* prereaction complex for the ligand exchange TiH2I2(g) + AlH3(g) → TiH3I(g) + AlH2I(g), singlet: PBE0-D3(BJ)//ωB97X-D3(BJ) (remark: not checked against measurements) enthalpy at 298 K relative to the separated reactants -191.8 kJ/mol
* intermediate in the gas-phase formation of Ir(CH3)2F4 and Al(CH3)2F from Ir(CH3)F5 and Al(CH3)3 via ligand exchange, quartet, whose only reacting bonds are the old Ir-F and the new Al-F: PW6B95-D3(BJ)//ωB97X-D3(BJ) (remark: not checked against measurements; strong spin-orbit coupling is left out) enthalpy at 298 K relative to the separated reactants -298.0 kJ/mol
* the reactant complex of the gas-phase ligand exchange TaH2Br3 + AlH3 → TaH3Br2 + AlH2Br, singlet: ωB97M-V//ωB97X-D3(BJ) (remark: not checked against measurements) enthalpy at 298 K relative to the separated reactants -133.6 kJ/mol
* pre-reactive complex in the gas-phase insertion reaction of AlH(CH3)2 with GeH2 to give Al(GeH3)(CH3)2, singlet: PW6B95-D3(BJ)//ωB97X-D3(BJ) (remark: not checked against measurements) enthalpy at 298 K relative to the separated reactants -127.9 kJ/mol
* product-side complex along the gas-phase abstraction path from HfF4 + SiCl3 to HfF3 + SiCl3F, doublet: r2SCAN-D4//ωB97X-D3(BJ) (remark: not checked against measurements; strong spin-orbit coupling is left out) enthalpy at 298 K relative to the separated reactants -30.7 kJ/mol
* an intermediate of the gas-phase ligand exchange HfHI3 + BH3 → HfH2I2 + BH2I, singlet, with both the old and the new bonds: PW6B95-D3(BJ)//ωB97X-D3(BJ) (remark: not checked against measurements) enthalpy at 298 K relative to the separated reactants -108.5 kJ/mol
* intermediate of the gas-phase reaction Hf(MeCp)2(CH3)2 + HOSiH2OSiH2OH → Hf(OSiH2OSiH2OH)(MeCp)2(CH3) + CH4, singlet, whose only reacting bonds are the old H-O and the new H-C; path: direct proton transfer from the second OH; second reactant: a molecular model of a pair of neighbouring silanols; surface modeled: silica: PBE0-D3(BJ)//ωB97X-D3(BJ) (remark: not checked against measurements) enthalpy at 298 K relative to the separated reactants -206.1 kJ/mol
* prereaction complex for the ligand exchange InH2F(g) + AlH3(g) → InH3(g) + AlH2F(g), singlet: ωB97M-V//ωB97X-D3(BJ) (remark: not checked against measurements) enthalpy at 298 K relative to the separated reactants -88.0 kJ/mol